Computed values

low-density amorphous InGaZnO4 (5.24 g/cm³), O atom (bonded to 1 In, 1 Ga and 1 Zn; 2.00 Å from the defect) at interstitial H (charge +1; as a hydroxyl; nearest metals Ga at 2.3 Å, Zn at 2.5 Å, In at 2.6 Å, Ga at 2.8 Å and Zn at 3.4 Å) | DFT (r2SCAN) (remark: such values missed their lab check; a learned potential made the glass; includes a lasting rearrangement of the glass) | NQCC C_Q for ¹⁷O: 4.34 MHz | asymmetry parameter η of the electric field gradient tensor: 0.49